Calculated properties

- copper aluminum sulfide (space group P1): rSCAN (remark: doubtful: it includes the strain energy of another functional's geometry) ΔE vs. I-42d order 60.37 meV per atom